LiMgCuAl (space group F-43m) by a learned potential => MLIP-relaxed energy of the most stable alternative polymorph from a structure search relative to the MLIP-relaxed crystal 22 meV per atom
CoOs₃Si₄Y₂ (space group P4̄m2, #115) by a learned potential => MLIP-relaxed energy of the most stable alternative polymorph from a structure search relative to the MLIP-relaxed crystal -5 meV per atom